compound  symmetry  case  functional  remark  Seebeck coefficient S at T = 900 K and doping concentration 1e+18 cm⁻³ [uV/K]  Seebeck coefficient S at T = 900 K and doping concentration 1e+19 cm⁻³ [uV/K]  Seebeck coefficient S at T = 900 K and doping concentration 1e+20 cm⁻³ [uV/K]  Seebeck coefficient S at T = 900 K and doping concentration 1e+21 cm⁻³ [uV/K]
La6MoO12  R-3  electrons  r2SCAN + SOC  The electrons are so heavy that they may hop rather than move in bands, which the calculation assumes  -804  -606  -407  -205
barium zinc oxide (BaZnO2)  P3_121  positive charge carriers (holes)  HSE06 + SOC  -  860  662  464  268
anorpiment (As2S3)  P-1  electrons  r2SCAN + SOC  -  -715  -517  -320  -133
indium(I) tetrafluoroborate (InBF4)  Pnma  electron transport  HSE06 + SOC  -  -675  -477  -283  -116